DD-PBE0 on HSE06 geometries run on wurtzite aluminum nitride (space group P63mc), cobalt substitutional on aluminum, charge -1, spin 3/2, about C3v symmetry, nucleus: Al with 4 N at 1.84 to 1.91 Å, 3.06 Å from the atom with the most spin, mean of 3 alike (remark: the isotropic part lacks core polarization) finished: ²⁷Al isotropic hyperfine coupling constant = 1.42 MHz, ²⁷Al dipolar hyperfine coupling b (A∥ = a_iso + 2b) = 0.65 MHz